At the r2SCAN shifted to the HSE06 gap level, LiTeF5 (Cc) shows a refractive index at 589 nm (at 40° from c) of 1.48, a refractive index at 589 nm (along b) of 1.55 and a refractive index at 589 nm (at 16° from a) of 1.57.
According to r2SCAN+U, spinel mercury chromite has a calculated least direct gap of 2.05 eV and a calculated band gap with spin-orbit coupling of 1.15 eV.
According to r²SCAN, Ni8As (I4/mmm) has a bulk modulus of 208 GPa.
At the r2SCAN+U level, orthorhombic SrMoO3 (strontium molybdenum trioxide) (Ibam, orthorhombic) shows an electron mass (along c) of 0.52 m_e, an electron mass (along b) of 10 m_e and an electron mass (along a) of 11 m_e.
According to r²SCAN, hexagonal YAgIn (P-6m2, hexagonal) has a width of hyperbolic range of 0.00 eV and a mean interband ε2 from 800 to 2500 nm of 19.
At the r²SCAN level, tetragonal Nb4RhPt3 (P4/mmm, tetragonal) shows a width of hyperbolic range of 0.00 eV and a mean interband ε2 from 800 to 2500 nm of 35.
According to r²SCAN, Ta4WMo3 (Pmmm) has a states at the Fermi level of 0.67 per eV per atom.
According to r²SCAN, tetragonal BaMg4Sn2 (P42/mnm, tetragonal) (remark: metallic, and in good metals electrons carry most of the heat) has a bulk over shear modulus of 1.71, a longitudinal sound speed of 4.22 km/s, a transverse sound speed of 2.42 km/s, a mean sound speed of 2.69 km/s, a Debye temperature of 265 K and a minimum lattice thermal conductivity of 0.55 W/(m K).
At the r²SCAN level, triclinic Ba4CuIr2O9 (P1, triclinic) shows a hole mass (at 12° from [111]) of 8.5 m_e, a hole mass (at 26° from the normal to the bc plane) of 13 m_e and a hole mass (at 19° from [1−11]) of 16 m_e.
According to r²SCAN, SrPd3Al5 (Cmcm) has a width of hyperbolic range of 0.00 eV and a mean interband ε2 from 800 to 2500 nm of 40.
According to r2SCAN+rVV10, triclinic GeVTe3 (P-1, triclinic) has a largest spin moment within a sphere of 1.99 μB.
At the r²SCAN level, Pd2ZrSb (P63/mmc) shows an absorption of a small sphere in water (400 to 700 nm) of 12 μm²/μm³ and an absorption of a small sphere in water (700 to 1350 nm) of 5.3 μm²/μm³.
At the r2SCAN shifted to the HSE06 gap level, Ag8Cr3O12I2 (P63/m) shows a refractive index at 589 nm (across c) of 2.77 and a refractive index at 589 nm (along c) of 2.70.
According to r2SCAN+rVV10, triclinic MgCrO4·5H2O (P-1, triclinic) has an electron density of states mass of 14 m_e, an effective density of conduction states at 300 K of 1.3e+21 per cm³, a distance to the next conduction band of 0.01 eV, a hole mass of 25 m_e, a hole density of states mass of 12 m_e and an effective density of valence states at 300 K of 1.1e+21 per cm³.
According to r2SCAN+rVV10, triclinic AgC4NH3I (P-1, triclinic) has an elastic constant (C44) of 7.2 GPa, an elastic constant (C55) of 6.4 GPa, an elastic constant (C66) of 7.5 GPa, an elastic constant (C14) of 2.4 GPa, an elastic constant (C15) of -1.1 GPa and an elastic constant (C16) of -3.3 GPa.
At the r²SCAN level, orthorhombic VFe2AlB4 (Pmmm, orthorhombic) shows an elastic constant (C11) of 429 GPa, an elastic constant (C12) of 135 GPa, an elastic constant (C13) of 104 GPa, an elastic constant (C22) of 554 GPa, an elastic constant (C23) of 120 GPa and an elastic constant (C33) of 490 GPa.
According to r²SCAN, orthorhombic Ni3Ir (Pnma, orthorhombic) has a states at Fermi level with spin-orbit coupling of 1.02 per eV per atom and a cohesive energy with spin-orbit coupling of 5.02 eV/atom.
At the r2SCAN+U+rVV10 level, MnI2 (P-3m1) shows an elastic constant (C11) of 51.5 GPa, an elastic constant (C12) of 15.9 GPa, an elastic constant (C13) of 7.5 GPa, an elastic constant (C33) of 23.6 GPa, an elastic constant (C44) of 6.0 GPa and an elastic constant (C14) of -1.4 GPa.
At the r²SCAN level, monoclinic Ba2Al2Si3 (C2/m, monoclinic) shows an electrons per atom (filled shells, Ba 5p) of 6.0, a band centre from the Fermi level (filled shells, Ba 5p) of -13.49 eV, an electrons per atom (filled shells, Al 3p) of 2.1, a band centre from the Fermi level (filled shells, Al 3p) of -3.75 eV, an electrons per atom (filled shells, Si 3p) of 3.5 and a band centre from the Fermi level (filled shells, Si 3p) of -1.99 eV.
At the r2SCAN shifted to the HSE06 gap level, orthorhombic KPbVO4 (Pnma, orthorhombic) shows a refractive index at 589 nm (along a) of 2.10, a refractive index at 589 nm (along b) of 2.11 and a refractive index at 589 nm (along c) of 2.10.
At the r²SCAN level, tetragonal Ni5AuGa4 (P4/mmm, tetragonal) shows a colour CIELAB (L*) of 76, a colour CIELAB (a*) of 3, a colour CIELAB (b*) of 8 and a colour CIELAB (C*) of 8.
At the r²SCAN level, K2Pu3O8(SeO3)2 (P-1) shows an effective density of valence states at 300 K of 3.6e+20 per cm³, a distance to the next valence band of its spin of 0.08 eV and a distance to the valence top of the other spin of 0.45 eV.
According to HSE, Ba2ErCl7 (P21/c) (remark: 4f levels left out) has a calculated band gap of 6.32 eV.
At the r²SCAN level, rhombohedral Pd3AuP8 (R-3, rhombohedral) shows a colour CIELAB (L*) of 78, a colour CIELAB (a*) of -2, a colour CIELAB (b*) of -2 and a colour CIELAB (C*) of 3.
At the r²SCAN level, HfZr3Mo8 (R3m) shows a states at Fermi level with spin-orbit coupling of 0.52 per eV per atom.
According to r2SCAN+rVV10, Ba2HgSb2 (Cmc21) has an energy above hull of 23 meV/atom, a cohesive energy of 3.18 eV/atom, a density of 6.38 g/cm³ and a formation energy with spin-orbit coupling of -1.034 eV/atom.
According to r2SCAN+rVV10, monoclinic C13H9CoN5O5 (C2/c, monoclinic) has an elastic constant (C46) of -8.9 GPa.
At the r2SCAN+rVV10 level, triclinic Zn3Sb2(NH3)12S8·2NH3 (P-1, triclinic) shows a nearest neighbours (N–H) of 1.02 Å, a nearest neighbours (Zn–N) of 2.01 Å, a nearest neighbours (Zn–S) of 2.29 Å and a nearest neighbours (Sb–S) of 2.31 Å.
According to r²SCAN, Sc2Pd6Al (R-3m) has an interband ε2 (0.5 eV) of 25, an interband ε2 (0.75 eV) of 25, an interband ε2 (1 eV) of 19, an interband ε2 (1.25 eV) of 24, an interband ε2 (1.5 eV) of 24 and an interband ε2 (2 eV) of 25.
At the r2SCAN+U shifted to the HSE06 gap level, monoclinic Ce3CCl5 (C2/c, monoclinic) shows an onset of direct absorption at 1 per μm of 3.31 eV, a calculated onset above band gap of 0.10 eV, an onset of direct absorption at 10 per μm of 4.18 eV, a direct absorption at 589 nm of 0.00 per μm and an efficiency of an ideal solar cell 0.5 μm thick by direct absorption of 1.1 %.
At the r²SCAN level, tetragonal Rh4CuGa5 (P4/mmm, tetragonal) shows a shear modulus of 68.8 GPa, a Young's modulus of 184 GPa, a Poisson ratio of 0.34, a density of 10.2 g/cm³, a hydrostatic bulk modulus of 188 GPa and a universal anisotropy index of 0.07.
According to r²SCAN, orthorhombic CoInUS3 (Cmcm, orthorhombic) has a formation energy of -1.06 eV/atom.